Crystal; Symmetry; Functional; Result
C8H30N4O24Sc2; P-1; r2SCAN+rVV10; "me* at 3° from b 6.3 m_e; me* (7° from a*) 10 m_e"
CsMgSbCl6; P312; r2SCAN+rVV10; "electron mass m* in the basal (ab) plane 1.7 m_e; electron mass parallel to the c-axis 4.0 m_e"
Pb2SiS4; P2_1/c; r2SCAN meta-GGA; "electron m* at 21° relative to [101] 0.35 m_e; conduction-band effective mass along b 0.64 m_e; me* at 26° from a 6.2 m_e"
CdGaF5·7H2O; P-1; r2SCAN+rVV10; "effective electron mass at 19° to the ab-plane normal 0.51 m_e; electron m* at 17° relative to [11−1] 0.52 m_e; electron m* at 16° relative to [1−10] 0.53 m_e"
Tl2Cd2TeO6; C2/m; r2SCAN meta-GGA; "effective mass of electrons along the ab-plane normal 0.22 m_e; conduction-band effective mass along b 0.30 m_e; me* along a 0.32 m_e"
ZrV2O6; Cm; r2SCAN+U; "electron effective mass me* at 8° from c 2.8 m_e; conduction-band effective mass along b 4.7 m_e; me* (8° from a*) 6.1 m_e"
ZrVCl6; P-31c; r2SCAN+U+rVV10; electron mass m* in the basal (ab) plane 3.7 m_e
K2CuNbSe4; Fddd; r2SCAN+rVV10; "me* along a 0.94 m_e; conduction-band effective mass along b 1.4 m_e; electron mass parallel to the c-axis 12 m_e"
Ni2V4O9; Cc; r2SCAN+U; "me* along a 5.0 m_e; effective mass of electrons along the ab-plane normal 12 m_e; conduction-band effective mass along b 13 m_e"
SrCoF6; R-3; r2SCAN+U; "electron mass m* in the basal (ab) plane 9.9 m_e; electron mass parallel to the c-axis 11 m_e"
Li5Hf2F13; C2/m; r2SCAN meta-GGA; "effective electron mass at 15° to the ab-plane normal 2.8 m_e; conduction-band effective mass along b 4.6 m_e; me* at 15° from a 22 m_e"
Tl2BaO2; R-3m; r2SCAN+rVV10; "electron mass m* in the basal (ab) plane 0.35 m_e; electron mass parallel to the c-axis 0.21 m_e"
Ba2Ge5Si3O18; P-6; r2SCAN meta-GGA; "electron mass m* in the basal (ab) plane 0.50 m_e; electron mass parallel to the c-axis 0.52 m_e"
Rb2Mg(TeO3)2; R-3m; r2SCAN meta-GGA; "electron mass m* in the basal (ab) plane 1.6 m_e; electron mass parallel to the c-axis 21 m_e"
KCuZrF7; Cmcm; r2SCAN meta-GGA; electron mass parallel to the c-axis 3.5 m_e
CaCr2O7; P21; r2SCAN meta-GGA; "conduction-band effective mass along the bc-plane normal 12 m_e; conduction-band effective mass along b 16 m_e; electron mass parallel to the c-axis 48 m_e"
LaPtO3; C2/m; r2SCAN meta-GGA; "effective electron mass at 7° to the ab-plane normal 0.76 m_e; conduction-band effective mass along b 1.0 m_e; me* at 7° from a 2.7 m_e"
NaTlMg2F6; P4/mmm; r2SCAN meta-GGA; "electron mass m* in the basal (ab) plane 0.45 m_e; electron mass parallel to the c-axis 2.4 m_e"
Ag2SnSe3; Fdd2; r2SCAN+rVV10; "electron mass parallel to the c-axis 0.13 m_e; conduction-band effective mass along b 0.14 m_e; me* along a 0.19 m_e"
PbPtTeO6; P-31c; r2SCAN meta-GGA; "electron mass m* in the basal (ab) plane 1.7 m_e; electron mass parallel to the c-axis 1.5 m_e"
Ti2OsPtSb2; I-42d; r2SCAN meta-GGA; "electron mass m* in the basal (ab) plane 0.82 m_e; electron mass parallel to the c-axis 0.79 m_e"
Mn3OF8; Cc; r2SCAN+U; "electron m* at 16° relative to [10−1] 2.3 m_e; electron m* at 9° relative to [101] 6.6 m_e; conduction-band effective mass along b 7.5 m_e"
Mg5Ti13O30; Cm; r2SCAN+U; "electron m* at 20° relative to [101] 4.5 m_e; conduction-band effective mass along b 11 m_e"
Sr(BF4)(PF6); P-62m; r2SCAN meta-GGA; "electron mass m* in the basal (ab) plane 0.67 m_e; electron mass parallel to the c-axis 0.63 m_e"